Crystal	Symmetry	Case	Functional	Remark	Result
NO adlayer on the Si-terminated TaSi$_{2}$(10$\bar{1}$2) surface	-	1.53 nm² cell	optB88-vdW//rev-vdW-DF2	not checked against measurements; the surface itself rearranges; at best metastable in rev-vdW-DF2; a forced packing, past saturation	average E$_{ads}$ at 10.5 adsorbates/nm², negative for exothermic adsorption -1.89 eV
Si(100) 2×1 with both atoms of every dimer bearing one Cl	-	etch step (*Si)SiCl3 + *Si-Cl → *Si-*Si + SiCl4(g) (SiCl4 leaving, with a neighbour's Cl; once the site has reacted with 2 Cl2), 1.18 nm² cell	transition-state theory on HSE06-D3(BJ)//r2SCAN+rVV10	r2SCAN+rVV10 missed its lab check on barriers; includes the strain of a crowded layer	decimal logarithm of the rate constant for surmounting the barrier (s⁻¹) at T = 25 °C 5.3; decimal logarithm of the rate constant for surmounting the barrier (s⁻¹) at T = 250 °C 8.9; decimal logarithm of the rate constant for surmounting the barrier (s⁻¹) at T = 600 °C 10.8
a-In–Ga–Zn–O with cation ratio In:Ga:Zn = 4:1:1	-	O atom (bonded to 3 In and 1 Zn; 3.94 Å from the defect) at an O vacancy holding two H (charge 0; as two H on metals; the missing O was bonded to 4 In; nearest metals In at 2.2 Å, In at 2.2 Å, In at 2.2 Å, In at 2.3 Å and In at 3.7 Å)	r2SCAN meta-GGA	not checked against measurements; a learned potential made the glass; includes a lasting rearrangement of the glass; with the core hole its sign may differ	ΔE$_{B}$(O 1s, initial state) with respect to the pristine-film O average 0.08 eV; ΔE$_{B}$(O 1s, initial state) with respect to the same site in the defect-free cell 0.23 eV
NaLi5Sn4	R3m	r2SCAN structure	DFT (PBEsol)	-	⟨v$_{F}$⟩ 5.46 ×10⁵ m/s
4H-SiC	-	Al$_\text{Si}$, in its lowest form at each charge	HSE06 hybrid DFT	not checked against measurements	ΔE^f (q = 0, hydrostatic, ΔV/V$_{0}$ = -1.5%) 79 meV; ΔE^f (q = 0, hydrostatic, ΔV/V$_{0}$ = +1.5%) -78 meV; change in defect formation energy at -2% biaxial strain in the (001) plane for charge state 0 108 meV; change in defect formation energy at -1% strain under uniaxial stress along [100] for charge state 0, most favorable orientation -31 meV; change in defect formation energy at +1% strain under uniaxial stress along [100] for charge state 0, most favorable orientation -73 meV
low-density amorphous InGaZnO$_{4}$ (5.24 g/cm³)	-	Ga atom (neighbours O at 1.79, 1.82 and 1.82 Å; nearest metal Ga at 3.27 Å; 1.83 Å from the defect) at an O vacancy (charge +1; the missing O was bonded to 2 Ga and 1 Zn; nearest metals Ga at 1.7 Å, Ga at 1.8 Å, Zn at 3.3 Å, Ga at 3.9 Å and In at 3.9 Å)	HSE06 on r2SCAN geometries	not checked against measurements; a learned potential made the glass; this method's Ga and In couplings were 30 to 70% too small in two measured radicals; the isotropic part lacks core polarization; this form is never the stable one in HSE06	isotropic ⁶⁹Ga hyperfine interaction A$_{iso}$ 310 MHz; smallest-magnitude ⁶⁹Ga A-tensor principal value 282 MHz; principal value of A(⁶⁹Ga) with the second-largest magnitude 283 MHz; ⁶⁹Ga hyperfine tensor eigenvalue of greatest magnitude 365 MHz
reaction CN* → C* + N* on Mo/N-terminated β-Mo2N(001)	-	-	r2SCAN+rVV10//rev-vdW-DF2	not checked against measurements	ΔE$_{rxn}$ (species adsorbed separately) -0.88 eV
non-crystalline In-Ga oxide of metal composition In:Ga = 3:1	-	In atom (bonded to 5 O; 3.77 Å from the defect) at an O vacancy holding one H (charge -1; as H on metal; the missing O was bonded to 3 In and 1 Ga; nearest metals Ga at 1.6 Å, In at 2.3 Å, In at 2.6 Å, In at 3.0 Å and In at 3.6 Å)	r2SCAN meta-GGA	such values missed their lab check, which had only other elements; a learned potential made the glass; it may ionize in a larger cell; metals trap two of the electrons, and in HSE06 such forms are almost never as stable as charge +1	QCC C_Q for In-115 241 MHz; electric-field-gradient (EFG) asymmetry η 0.84